First-principles data

At the r2SCAN+rVV10 level, a (1 1 0)-oriented surface of Br2 K4 O1 in I4/mmm (half a layer of K termination above K2OBr2) shows a vertical relaxation of surface potassium (negative towards the centre of the slab) of -0.35 Å.